Calculated properties

r2SCAN+U predicts that the (11-1) surface of LaCuO<sub>3</sub> (P2<sub>1</sub>/c) has a γ<sub>surf</sub> of 0.77 J m-2.
HSE06 gives MoGeAs (Pnma) a formation enthalpy of -0.06 eV per atom.
r2SCAN predicts that Na<sub>2</sub>LiP<sub>7</sub> (P-1) has a net spin moment of 0.00 Bohr magnetons per atom.
AMSET without the carriers' screening of phonons (r2SCAN's bands fitted to HSE06's, with spin-orbit coupling) predicts that Zr<sub>2</sub>Ni<sub>2</sub>InBi (I-42d) (temperature: 900, bands: hse06, carriers: electrons, doping: 19) has an AMSET-calculated electron mobility μ<sub>e</sub> at 900 K of 82 cm2/V·s, an electron drift mobility along the second-best axis at T = 900 K from AMSET of 80 cm2/V·s, a POP share of the total electron scattering rate at 900 K (pure crystal) of 98 %, a 1/τ<sub>POP</sub> (electrons, pure crystal, 900 K) of 39.4 per ps, an electron drift mobility μ computed using AMSET at a carrier density of 10¹⁹ cm⁻³ and 900 K of 75 cm2/V·s and an n-type electrical conductivity from AMSET at a carrier density of 10¹⁹ cm⁻³ and T = 900 K of 245 S/cm.
perturbation theory (r2SCAN) predicts that PbSn<sub>3</sub>Se<sub>4</sub> (P2<sub>1</sub>/m) (temperature: 900, bands: hse06, carriers: electrons, doping: 19) has a high-frequency dielectric constant ε<sub>∞</sub> used in the AMSET calculation of 15.0.
r2SCAN gives GeMoO4 (Cmmm) a G of 115 GPa and a modulus of elasticity of 301 GPa.
r2SCAN+rVV10 predicts that the (31-1) surface of alpha-NaVO<sub>3</sub> has a γ<sub>surf</sub> of 0.60 J m-2.
r2SCAN gives CuBS<sub>2</sub> (Cc) a G of 26 GPa and a modulus of elasticity of 71 GPa.